At the HSE06 level, monoclinic ordered Sr0.5Ca0.5O3 (space group C2, No. 5) shows an alloy formation enthalpy from the Aea2 parent compounds SrO3 and CaO3 of 0.373 meV atom⁻¹.